RhBiSb (P21/c) by r2SCAN => wavelength at the reflectance minimum 720 nm, reflectivity at the dip 52 %
Cu2GeO3 (Imm2) by HSE06 => theoretical Eg (direct) 1.44 eV, theoretical band gap with SOC 1.30 eV, theoretical smallest same-k valence-to-conduction gap with SOC 1.42 eV
monoclinic L-histidine (C6H9N3O2) by r2SCAN+rVV10 => electron effective mass me* at 13° to [10−1] 3.0 m0, electron m* (∥ b) 4.1 m0, electron effective mass me* at 20° to [101] 6.5 m0
Rb2PaPo3 (C2/m) by r2SCAN+rVV10 => V/N 43 Å³/atom
Li3InRh2O6 (C2/m) by HSE06 => theoretical Eg (direct) 3.66 eV, theoretical band gap with SOC 3.59 eV
tetragonal scheelite BiVO4 (I41/a) by r2SCAN => modulus of rigidity 45.7 GPa, Young's modulus (Y) 123 GPa, Poisson ratio 0.35, mass per unit volume 7.06 g cm⁻³, bulk modulus (K) 135 GPa, universal elastic anisotropy index 0.81 [experimental value: BiVO4 (C2/c): bulk modulus = 150 GPa; BiVO4 (pucherite, Pbcn): density = 6.63 g/cm³ (calculated from unit cell, X-ray)]
Nb12ZnGa3 (Pmmm) by r2SCAN => L* (CIELAB colour) 82, CIELAB a* 2, CIELAB b* 5, C*ab 5
Eu3NpO7 (P-1) by r2SCAN => number of 5d electrons per europium atom in filled states 1.0, centre of gravity of the occupied Eu 5d states with respect to the Fermi energy -4.02 eV, number of 4f electrons per europium atom in filled states 6.4, centre of gravity of the occupied Eu 4f states with respect to the Fermi energy -0.94 eV, number of 6d electrons per neptunium atom in filled states 1.6, centre of gravity of the occupied Np 6d states with respect to the Fermi energy -5.38 eV
La2MgNi2 (Immm) by r2SCAN => small-sphere absorption in water over the 400–700 nm range 16 μm²/μm³, small-sphere absorption in water over the 700–1350 nm range 5.0 μm²/μm³
Mg3PtGa3Si2 (P-62m) by r2SCAN => Bader partial charge averaged over Mg sites 1.62 e, Bader partial charge averaged over Pt sites -1.98 e, Bader partial charge averaged over Ga sites 0.12 e, Bader partial charge averaged over Si sites -1.63 e
NaYb2F7 (Cmm2) by r2SCAN => Bader partial charge averaged over Na sites 0.92 e, Bader partial charge averaged over Yb sites 2.36 e, Bader partial charge averaged over F sites -0.81 e
InCr2V2Te8 (Imm2) by r2SCAN+rVV10 => shortest V–Te distance 2.67 angstrom, shortest Cr–Te distance 2.70 angstrom, shortest In–Te distance 2.74 angstrom